When the elementary step *SiCl → *Cl + *Si on Mo(110) is calculated with RPBE//rev-vdW-DF2 (remark: the saddle is mainly another motion than the bond's breaking), the activation barrier from the adsorbed reactant is 0.51 eV.

When the dissociation of adsorbed H2 into 2 H adatoms on Ru(10-15) with C2H5 preadsorbed at 5.9 nm⁻² (simulation cell of 1.35 nm² in the surface plane) is calculated with RPBE//rev-vdW-DF2 (remark: the layer rearranges into a lower form than its reference; it may split as it lands; the barrier may be too high, as the path starts above the reactants' lowest state; counts from the reactant's rearranged layer; the top may be too high, as its layer is in a higher form than the reactant's; the search may have missed a lower arrangement of the layer), the activation barrier from the adsorbed reactant is 0.80 eV.

When the dissociation of adsorbed C2H2 into adsorbed CHC and H on Ir(111) is calculated with RPBE//rev-vdW-DF2, the activation barrier from the adsorbed reactant is 1.41 eV and the energy of the transition state relative to the gas-phase reactant is -0.90 eV.

We ran optB88-vdW//rev-vdW-DF2 on the reaction cyclo[C(CHC)CCCHCH]* → CCHCHC(C)CHC* on Rh(211) (remark: the same calculation in rev-vdW-DF2 missed its lab check) and found that its activation barrier from the adsorbed reactant is 0.56 eV.

We ran rev-vdW-DF2 on the reaction Al(acac)Cl* → Al(acac)* + Cl* on Al-terminated θ-CuAl2(001) (acac: acetylacetonate) (remark: this method missed its lab check; the surface itself rearranges) and found that its activation barrier from the adsorbed reactant is 0.89 eV.

We ran RPBE//rev-vdW-DF2 on the surface reaction SiH2Cl(ads) → SiHCl(ads) + H(ads) on C49-TiSi2(021) with Si termination (lattice parameters a < c < b) (remark: the barrier may be too low, as DFT didn't follow the whole path) and found that its activation barrier from the adsorbed reactant is 0.59 eV.

When Ti(CH3)* ⟶ Ti(CH2)* + H* at the Al-terminated (110) facet of γ-phase TiAl is calculated with r2SCAN+rVV10//rev-vdW-DF2 (remark: the same calculation in rev-vdW-DF2 missed its lab check; the energy of spin polarization is rev-vdW-DF2's; the barrier may be too low, as DFT didn't follow the whole path; the slab's lower magnetic state isn't used), the activation barrier from the adsorbed reactant is 0.82 eV.

We ran rev-vdW-DF2 on AlH(CH3)Cl* dissociation to Al(CH3)Cl* + H* on the Al3Sc(111) surface exposing both Al and Sc (remark: this method missed its lab check; the top lies below the separated reactants or products) and found that its activation barrier from the adsorbed reactant is -0.02 eV and its energy of the transition state relative to the gas-phase reactant is -1.72 eV.

When the reaction Ni(CH3CH(CH3)NC(CH3)NC(CH3)CH3)* → Ni* + CH3CH(CH3)NC(CH3)NC(CH3)CH3* on Ni-terminated δ-Ni2Si(100) (axes b < a < c) is calculated with r2SCAN+rVV10//rev-vdW-DF2 (remark: the same calculation in rev-vdW-DF2 missed its lab check), the activation barrier from the adsorbed reactant is 0.33 eV.

We ran RPBE//rev-vdW-DF2 on the reaction CH2C(CH)CH* → CH2CCH* + CH* on Ru/Si-terminated CsCl-type RuSi(110) and found that its activation barrier from the adsorbed reactant is 1.05 eV.

We ran rev-vdW-DF2 on the reaction TiCpCl2* → TiCpCl* + Cl* on N/Ti-terminated TiN(100) (remark: this method missed its lab check) and found that its activation barrier from the adsorbed reactant is 0.83 eV.

When the reaction chd* → cyclo[CH2CHCHCHCHCH]* + H* on Si-terminated Mo3Si(110) (chd: 1,3-cyclohexadiene) is calculated with r2SCAN+rVV10//rev-vdW-DF2 (remark: the same calculation in rev-vdW-DF2 missed its lab check), the activation barrier from the adsorbed reactant is 0.74 eV and the energy of the transition state relative to the gas-phase reactant is -0.78 eV.

We ran RPBE//rev-vdW-DF2 on the reaction AlH2(N(CH3)2)* → AlH(N(CH3)2)* + H* on Al/Ni-terminated NiAl(110) and found that its activation barrier from the adsorbed reactant is 0.12 eV and its energy of the transition state relative to the gas-phase reactant is -1.25 eV.